{"compound": "monoclinic ZrO₂", "space_group": "P2₁/c, No. 14", "system": "Tc-for-Zr substitution (Tc_{Zr}), charge -1, spin 1, about C1 symmetry, nucleus: Zr with 7 O at 2.05 to 2.27 Å, 3.18 Å from the atom with the most spin", "method": "DD-PBE0 on HSE06 geometries", "remark": "hardly checked against measurements for such a metal; the isotropic part lacks core polarization", "⁹¹Zr anisotropic hyperfine coupling constant b (A∥ = a + 2b) [MHz]": -0.41}